crystal  case  method  result
layered hexagonal (held flat) Al0.67Sc0.33N with Mg on 12.5% of the cation sites and compensating vacancies on 4.17% of the N sites  stress-free, one quasi-random Al26Sc16Mg6N46 cell  r2SCAN+rVV10  effective number of nearest neighbors of N 4.5; average bond distance of N to its bonded neighbors 2.019 Å
wurtzite-structure AlN containing 16.7 at.% zinc and 16.7 at.% titanium relative to total cations  (0001) layer biaxially strained by +2%, one Al32Zn8Ti8N48 quasirandom cell, no configurational averaging  r2SCAN+rVV10  effective number of nearest neighbors of N 3.9; average bond distance of N to its bonded neighbors 1.927 Å
zinc-blende phase of Al0.75Sc0.25N in which beryllium substitution for 18.8% of the cations is compensated by vacancies on 6.25% of the nitrogen sublattice  stress-free, Al27Sc12Be9N45 SQS supercell, one configuration  r2SCAN+rVV10  effective number of nearest neighbors of N 3.6; average bond distance of N to its bonded neighbors 1.871 Å
wurtzite-structure AlN containing 25 at.% magnesium and 25 at.% titanium relative to total cations  stress-free, Al24Mg12Ti12N48 SQS supercell, one configuration  r2SCAN+rVV10  effective number of nearest neighbors of N 3.8; average bond distance of N to its bonded neighbors 1.929 Å
layered hexagonal (held flat) Al0.67Sc0.33N with B on 8.33% of the cation sites  clamped to the wurtzite phase's (0001) plane at +2% biaxial strain, one quasi-random Al28Sc16B4N48 cell  r2SCAN+rVV10  effective number of nearest neighbors of N 3.3; average bond distance of N to its bonded neighbors 1.859 Å
B-substituted Al0.67Sc0.33N in the layered hexagonal phase, kept flat, with B at 8.33% cation-site occupancy  stress-free, Al28Sc16B4N48 SQS supercell, one configuration  r2SCAN+rVV10  effective number of nearest neighbors of N 3.5; average bond distance of N to its bonded neighbors 1.889 Å
wurtzite Al0.83Sc0.17N doped with 2.08% Lu on the cation sites  stress-free, Al39Sc8LuN48 SQS supercell, one configuration  r2SCAN+rVV10  effective number of nearest neighbors of N 3.9; average bond distance of N to its bonded neighbors 1.920 Å
wurtzite Al0.75Sc0.25N with La on 16.7% of the cation sites  (0001) film at -2% biaxial strain, one quasi-random Al28Sc12La8N48 cell  r2SCAN+rVV10  effective number of nearest neighbors of N 3.4; average bond distance of N to its bonded neighbors 1.957 Å
cubic rocksalt (B1) Al0.67Sc0.33N doped with germanium on 12.5% of the cation sites, charge-balanced by vacancies on 4.17% of the cation sites  stress-free, Al24Sc16Ge6N48 SQS supercell, one configuration  r2SCAN+rVV10  effective number of nearest neighbors of N 5.5; average bond distance of N to its bonded neighbors 2.089 Å
wurtzite Al0.67Sc0.33N with Hf on 4.17% of the cation sites and C on 4.17% of the anion sites  stress-free, one quasi-random Al30Sc16Hf2C2N46 cell  r2SCAN+rVV10  effective number of nearest neighbors of N 3.8; average bond distance of N to its bonded neighbors 1.958 Å; effective number of nearest neighbors of C 4.1; average bond distance of C to its bonded neighbors 2.025 Å
Hf-doped wurtzite Al0.75Sc0.25N with Hf on 6.25% of cation sites and charge-compensating vacancies on 2.08% of cation sites  (0001) layer biaxially strained by -2%, one Al32Sc12Hf3N48 quasirandom cell, no configurational averaging  r2SCAN+rVV10  effective number of nearest neighbors of N 3.7; average bond distance of N to its bonded neighbors 1.926 Å
La-substituted Al0.67Sc0.33N in the layered hexagonal phase, kept flat, with La at 16.7% cation-site occupancy  epitaxially strained to the (0001) plane of the wurtzite phase at 0% biaxial strain, single Al24Sc16La8N48 SQS  r2SCAN+rVV10  effective number of nearest neighbors of N 3.2; average bond distance of N to its bonded neighbors 1.956 Å
Mg-Zr co-doped h-BN-like AlN (4.17% Mg, 4.17% Zr of cation sites), constrained to be planar  stress-free, Al44Mg2Zr2N48 SQS supercell, one configuration  r2SCAN+rVV10  effective number of nearest neighbors of N 4.6; average bond distance of N to its bonded neighbors 1.958 Å
wurtzite-structure AlN containing 25 at.% calcium and 25 at.% germanium relative to total cations  stress-free, Al24Ca12Ge12N48 SQS supercell, one configuration  r2SCAN+rVV10  effective number of nearest neighbors of N 3.2; average bond distance of N to its bonded neighbors 1.909 Å
rock salt AlN with Mg on 12.5% of the cation sites and Mo on 4.17% of the cation sites  stress-free, one quasi-random Al40Mg6Mo2N48 cell  r2SCAN+rVV10  effective number of nearest neighbors of N 5.8; average bond distance of N to its bonded neighbors 2.036 Å
monoclinic (P21/c) Hf0.5Zr0.5O2 with N on 9.38% of the anion sites and compensating vacancies on 4.69% of the O sites  stress-free, one quasi-random Hf16Zr16O55N6 cell  r2SCAN+rVV10  effective number of nearest neighbors of N 3.7; average bond distance of N to its bonded neighbors 2.129 Å